{"compound": "B2 ScAl", "space_group": "Pm-3m", "system": "Au substituting for Al, 1 in 16", "method": "RPBE", "remark": "doubtful: it includes the strain energy of another functional's geometry", "ΔE_sub [eV]": -0.49}
{"compound": "trigonal ordered In0.5Ga0.5As", "space_group": "P3m1, No. 156", "system": "germanium dopant on a gallium site, under -1.5% of biaxial strain in the (0001) plane, 1 in 9", "method": "PET-MAD-S 1.6 (machine-learned potential)", "ΔE_sub [eV]": 0.95}
{"compound": "hexagonal strontium digallide (SrGa2)", "space_group": "P6/mmm, No. 191", "system": "lanthanum dopant on a strontium site, 1 in 8", "method": "PET-MAD-S 1.6 (machine-learned potential)", "ΔE_sub [eV]": -0.60}
{"compound": "monoclinic Mo4S4SeTe3", "space_group": "Cm, No. 8", "system": "niobium dopant on a molybdenum site (next to 4 S and 2 Se), 1 in 8", "method": "PET-OMat-S+D3(BJ) (machine-learned potential)", "ΔE_sub [eV]": -0.88}
{"compound": "rock-salt zinc oxide", "space_group": "Fm-3m, No. 225", "system": "copper dopant on a zinc site, 1 in 16", "method": "MACE-MPA-0+D3(BJ) (machine-learned potential)", "ΔE_sub [eV]": 2.07}
{"compound": "tetragonal KNaLi2Se2", "space_group": "P4mm, No. 99", "system": "bromine dopant on a selenium site (site 1 of 2), 1 in 8", "method": "PBE", "ΔE_sub [eV]": 0.92}
{"compound": "Hf3TiC2N2", "space_group": "P4mm", "system": "F substituting for N (next to 2 Hf and 4 Ti), 1 in 8", "method": "PW91", "remark": "doubtful: it includes the strain energy of another functional's geometry", "ΔE_sub [eV]": -0.99}
{"compound": "Ag3Ga", "space_group": "Pm-3m", "system": "Si substituting for Ga, 1 in 8", "method": "PBEsol", "remark": "doubtful", "ΔE_sub [eV]": 0.60}
{"compound": "monoclinic ordered Sn0.75Ge0.25O2", "space_group": "C2/m, No. 12", "system": "antimony dopant on a tin site (site 1 of 2), 1 in 12", "method": "r²SCAN+rVV10", "ΔE_sub [eV]": 1.87}
{"compound": "AlB2-type niobium diboride", "space_group": "P6/mmm, No. 191", "system": "zirconium dopant on a niobium site, 1 in 8", "method": "r²SCAN", "ΔE_sub [eV]": -0.90}
{"compound": "monoclinic Ge4SSe2Te", "space_group": "Pm, No. 6", "system": "arsenic dopant on a selenium site (site 1 of 2), 1 in 8", "method": "PET-MAD-S 1.6 (machine-learned potential)", "remark": "doubtful: it includes the strain energy of another functional's geometry", "ΔE_sub [eV]": 0.89}
{"compound": "orthorhombic Ti3MoCN3", "space_group": "Amm2, No. 38", "system": "tungsten dopant on a molybdenum site, 1 in 4", "method": "r²SCAN", "remark": "doubtful: it includes the strain energy of another functional's geometry", "ΔE_sub [eV]": 0.35}
{"compound": "sinoite (disilicon dinitride oxide)", "system": "sulfur dopant on a nitrogen site, 1 in 12", "method": "PBEsol", "ΔE_sub [eV]": 4.86}
{"compound": "trigonal ScInGa2O6", "space_group": "P-3m1, No. 164", "system": "germanium dopant on a gallium site, 1 in 6", "method": "LDA", "remark": "doubtful: it includes the strain energy of another functional's geometry", "ΔE_sub [eV]": 1.85}
{"compound": "triclinic Bi3SbSe3Te3", "space_group": "P1, No. 1", "system": "lead dopant on a bismuth site (site 1 of 3), 1 in 9", "method": "LDA", "remark": "doubtful: it includes the strain energy of another functional's geometry", "ΔE_sub [eV]": 0.04}
{"compound": "tetragonal SnSi5", "space_group": "I-4m2, No. 119", "system": "antimony dopant on a tin site, 1 in 5", "method": "PBEsol", "ΔE_sub [eV]": 0.43}
{"compound": "9R lithium", "space_group": "R-3m, No. 166", "system": "substitutional gold dopant (site 1 of 2), 1 in 48", "method": "PBEsol", "ΔE_sub [eV]": -1.36}
{"compound": "Ti2GeSi3", "space_group": "P2", "system": "Bi substituting for Ge (site 1 of 2), 1 in 6", "method": "PBE", "remark": "doubtful: it includes the strain energy of another functional's geometry", "ΔE_sub [eV]": 2.01}
{"compound": "cubic NbNiSi", "space_group": "F-43m, No. 216", "system": "platinum dopant on a nickel site, 1 in 8", "method": "SevenNet-l3i5 (machine-learned potential)", "ΔE_sub [eV]": -0.78}
{"compound": "rutile TiO2", "space_group": "P42/mnm", "system": "Al substituting for Ti, under +1.2% of biaxial strain in the (001) plane, 1 in 8", "method": "PET-OMAD-S+D3(BJ) (machine-learned potential)", "ΔE_sub [eV]": 2.48}
{"compound": "monoclinic InGa2PAs2", "space_group": "Cm, No. 8", "system": "germanium dopant on a phosphorus site, 1 in 5", "method": "WC", "remark": "doubtful: it includes the strain energy of another functional's geometry", "ΔE_sub [eV]": 1.30}
{"compound": "tetragonal CZTS (Cu2ZnSnS4)", "space_group": "I-42m, No. 121", "system": "gallium dopant on a tin site, 1 in 4", "method": "PET-OMat-S+D3(BJ) (machine-learned potential)", "ΔE_sub [eV]": -0.75}
{"compound": "orthorhombic PbMnO4", "space_group": "Cmmm, No. 65", "system": "bismuth dopant on a manganese site, under -1.2% of biaxial strain in the (001) plane ({001} on the underlying tetragonal axes), 1 in 4", "method": "PBE", "remark": "doubtful", "ΔE_sub [eV]": 2.38}
{"compound": "orthorhombic Al3PAs2", "space_group": "Imm2, No. 44", "system": "tin dopant on an aluminum site (next to 2 As and 2 P), 1 in 15", "method": "r²SCAN", "remark": "doubtful", "ΔE_sub [eV]": 2.14}
{"compound": "cubic KSrNbPO6", "space_group": "F-43m, No. 216", "system": "scandium dopant on a niobium site, 1 in 4", "method": "MACE-MPA-0 (machine-learned potential)", "ΔE_sub [eV]": -4.94}
{"compound": "α-quartz silica", "space_group": "P3221, No. 154", "system": "nitrogen dopant on an oxygen site, 1 in 18", "method": "r²SCAN", "ΔE_sub [eV]": 5.23}
{"compound": "cubic K3BiO3", "space_group": "P213, No. 198", "system": "cadmium dopant on a bismuth site, 1 in 4", "method": "PBE+D3(BJ)", "ΔE_sub [eV]": 2.62}
{"compound": "PdTa2S3Se3", "system": "bismuth dopant on a selenium site (site 1 of 3) in a sheet, 1 in 9", "method": "PBEsol", "remark": "doubtful: it includes the strain energy of another functional's geometry", "ΔE_sub [eV]": 1.45}
{"compound": "pyrite-type SiP2", "space_group": "Pa-3", "system": "Ge substituting for Si, 1 in 8", "method": "LDA", "ΔE_sub [eV]": 0.78}
{"compound": "defect chalcopyrite mercury indium selenide", "system": "gold dopant on a mercury site, 1 in 5", "method": "PET-MAD-S 1.6 (machine-learned potential)", "ΔE_sub [eV]": 1.27}
{"compound": "cubic ordered Sn0.625Ge0.375", "space_group": "P-43m, No. 215", "system": "arsenic dopant on a germanium site, 1 in 12", "method": "r²SCAN+rVV10", "remark": "doubtful", "ΔE_sub [eV]": 0.15}
{"compound": "tetragonal ordered Sn0.5Si0.5S2", "space_group": "P-4m2, No. 115", "system": "bromine dopant on a sulfur site (next to 2 Si), 1 in 16", "method": "r²SCAN+rVV10", "remark": "doubtful: it includes the strain energy of another functional's geometry", "ΔE_sub [eV]": 1.00}